Computed values

crystal, symmetry, system, method, remark, result
Ta2Si (ditantalum silicide), I4/mcm, "point defect Pb_Si, sublattice concentration 1/8", HSE, -, N(E) within ~0.4 eV of E_F 0.447 states/eV per atom
F6Mn2Sr, C2/m, "(010) surface, 6.1 Å thick layer", r2SCAN+rVV10, not the ground state, conduction band minimum below the vacuum level 1.9 eV
alpha-AgGaO2, R-3m, "Au substituting for Ga, 1 in 7", r2SCAN+rVV10, -, total magnetic moment per cell 2 μ_B; highest spin moment of any atom 0.855 μ_B
MnB, I41/amd, "Ni substituting for Mn, 1 in 16", PET-OMat-S (machine-learned potential), -, substitutional energy 0.9 eV
MoNb2Zn, P4/mmm, "point defect Ti_Nb, sublattice concentration 1/16", GGA-PBEsol, -, N(E) within ~0.4 eV of E_F 0.570 states/eV per atom
MgPd3Sc2, P-3m1, -, MACE-MPA-0 (machine-learned potential), -, mean atomic volume 18 Å3/atom
Sr2V2O7 (strontium pyrovanadate), C2/m, "(110) surface, 5.9 Å thick layer", LDA+U, doubtful: it includes the strain energy of another functional's geometry, E_surf 0.8 J/m^2
C6CrMo3Ta2, P3m1, "point defect B_C (site 1 of 6), sublattice concentration 1/24", HISS, -, N(E) within ~0.4 eV of E_F 0.327 states/eV per atom
BaIrRhP2, I-4m2, -, OFR2, doubtful: it includes the strain energy of another functional's geometry, formation energy from the elements -1.0 eV/atom
Hf2ZrS2Se4, -, "neutral S-on-Se antisite (next to 2 Hf and 1 Zr) in a sheet, 27-atom cell", HISS, -, conduction band minimum below the vacuum level 4.9 eV
ordered Mg0.1Zn0.4Cd0.1Hg0.4Se0.4Te0.6, P1, -, DFT-LDA, -, hole eff. mass (directional harmonic avg.) 0.117 m₀; alloy formation enthalpy from the P1 parent compounds Zn2CdHg2Se2Te3 and MgZn2Hg2Se2Te3 -3.334 meV per atom
GeMn2SiY, -, "film, in (100) orientation,, t ≈ 8 Å, outermost Mn atoms replaced with Re", HSE03, -, N(E) within ~0.2 eV of E_F 0.583 states/eV per atom
HgSSe2Zn2, Imm2, "(010) surface, 4.0 Å thick layer", GGA-PBEsol, -, E_surf 0.3 J/m^2
Ag3RbSe2, P-3m1, "point defect Br_Se, sublattice concentration 1/12", HSE, -, substitutional energy 1.0 eV
Sc2Te3 (scandium(III) telluride), Immm, "(010) surface, 14.4 Å thick layer", r2SCAN+SOC, doubtful: it includes the strain energy of another functional's geometry, E_surf 0.3 J/m^2
RbLi2BiCl6, R-3, -, MACE-MPA-0 (machine-learned potential), -, mean atomic volume 31 Å3/atom
Hf3Ni2Zn9, Immm, "(010) surface, 9.1 Å thick layer", GGA-PBEsol, -, calculated E_g 0.0 eV
SrAs2Se2S2, P1, -, rSCAN, doubtful, hole eff. mass (directional harmonic avg.) 1.296 m₀
AlLa2Ru2, Immm, "(100) surface, 4.0 Å thick layer", rev-vdW-DF2, doubtful: it includes the strain energy of another functional's geometry, E_surf 1.2 J/m^2
LiAlTe2 (lithium aluminum telluride), I-42d, "(110) surface, 15.7 Å thick layer", HISS, -, calculated E_g (direct) 3.254 eV
Ca3YAl8, P3m1, "neutral B interstitial, 36-atom cell, from the pure elements", optB88-vdW, doubtful: it includes the strain energy of another functional's geometry, formation energy 1.5 eV
Mn2NbZr, P4/mmm, -, OFR2, -, magnetic moment 0.1 μB/atom
Cs3Ag2Cl3Br2, I4/mmm, "(100) surface, 5.1 Å film", HSE, -, calculated E_g (direct) 4.169 eV
La8Sb3SnTe4, R-3m, -, r²SCAN, -, N(E) within ~0.4 eV of E_F 0.407 states/eV per atom